First-principles data

crystal, system, theory, remark, 0 K thermochemical limit for the reaction [eV]
the gas-phase dissociative ionization e⁻ + InCl(NH2)2 → InCl(NH2) + NH2⁺ + 2 e⁻, -, ωB97M-V//ωB97X-D3(BJ), not checked against measurements, 14.13
the gas-phase ion-pair formation e⁻ + CF3CH2CH3 → CH3CHCF3⁺ + H⁻ + e⁻, "parent molecule: 1,1,1-trifluoropropane", r2SCAN-D4//ωB97X-D3(BJ), not checked against measurements, 12.36
the gas-phase dissociative electron attachment e⁻ + (COF)2 → CFCFO⁻ + O, parent molecule: oxalyl fluoride, CCSD(T)//ωB97X-D3(BJ), not checked against measurements, 5.40
FeH(CO)3⁺ + CO + 2e⁻ channel in electron ionization of gas-phase FeH(CO)4, -, r2SCAN-D4//ωB97X-D3(BJ), not checked against measurements, 10.01
dissociative ionization of gas-phase CF3O by electron impact to give COF2⁺ + F + 2e⁻, parent molecule: trifluoromethoxy radical, PBE0-D3(BJ)//ωB97X-D3(BJ), not checked against measurements, 13.84
dissociative ionization of gaseous GeI by electron impact to form Ge⁺ + I + 2 e⁻, -, r2SCAN-D4//ωB97X-D3(BJ), not checked against measurements, 10.98
dipolar dissociation (DD) channel e⁻ + SiF3 → F⁻ + [SiF2]⁺ + e⁻ (gas phase), -, B2GP-PLYP-D3(BJ)//ωB97X-D3(BJ), not checked against measurements, 11.80
dissociative electron capture by gaseous SiHF2I to give SiF2I⁻ and atomic hydrogen, -, ωB97M-V//ωB97X-D3(BJ), not checked against measurements, 0.96